compound; symmetry; case; functional; result
Co3N; P6322; -; DFT (LDA); "N(E) within ~0.2 eV of EF 1.224 states/eV per atom; electron spin polarization in an energy window around EF -38.09 %; largest atomic spin magnetic moment 0.733 μB"
BaMg2LaFe; P4/mmm; +1% biaxial strain in the (001) plane; AM05; N(E) within ~0.2 eV of EF 0.897 states/eV per atom
La₄SeS₄; C2/m, #12; -; v2-sregTM; N(E) within ~0.2 eV of EF 0.485 states/eV per atom
CoGe₂; P4₂/mnm, #136; +3% biaxial strain in the (001) plane; HSEsol+SOC; "N(E) within ~0.2 eV of EF 0.341 states/eV per atom; energy relative to the unstrained structure 17.44 meV atom⁻¹; average in-plane stress (tensile positive) 5.755 GPa"
In₅Fe₂Zr; I4/mmm, #139; -; PBEsol+SOC; "N(E) within ~0.2 eV of EF 0.912 states/eV per atom; largest atomic spin magnetic moment 2.230 μB; max. abs. orbital moment on a single atom 0.108 μB"
Sn₂Ca; R3̄m, #166; -; DFT-r2SCAN; "N(E) within ~0.2 eV of EF 0.174 states/eV per atom; average Fermi velocity 4.482 10⁵ m/s"
Ga₂Zn₃Ni₃; Pmmm, #47; -; DFT-r2SCAN; "N(E) within ~0.2 eV of EF 0.429 states/eV per atom; VRH shear modulus G 42.67 GPa; Hill-averaged Young's modulus 116.7 GPa; Poisson's ratio νH in the Hill approximation 0.367; longitudinal acoustic velocity (polycrystalline average) 4.867 km s⁻¹; polycrystalline transverse sound velocity 2.229 km s⁻¹"
Sn₂Ni₃Co₃; Pm, #6; -; DFT-PBEsol; "N(E) within ~0.2 eV of EF 1.302 states/eV per atom; electron spin polarization in an energy window around EF -59.92 %; largest atomic spin magnetic moment 1.198 μB"